Computed values

When the recoil ejection of HfCl4 from the surface of bare a-HfO₂ modified by 2:1 Cl-for-O replacement (7.5/nm²) (outward-normal kick to the whole HfCl₄ group incl. shared ligands, 2 Hf-Cl and 1 Cl-Hf bonds to the surface, Hf 1.39 Å below the highest atom, 1.19 nm² cell, 0 K, single trajectory at 5.693 eV recoil) is calculated with r2SCAN molecular dynamics (remark: a learned potential made the glass), the net spin moment inside the atomic spheres of the HfCl₄ at 29.04 fs is 0.00 μ_B, the net spin moment inside the atomic spheres of the HfCl₄ at 59.04 fs is 0.00 μ_B, the net spin moment inside the atomic spheres of the HfCl₄ at 95.04 fs is 0.00 μ_B, the net spin moment inside the atomic spheres of the HfCl₄ at 131.04 fs is 0.00 μ_B, the net spin moment inside the atomic spheres of the HfCl₄ at 167.04 fs is 0.00 μ_B and the net spin moment inside the atomic spheres of the HfCl₄ at 206.04 fs is 0.00 μ_B.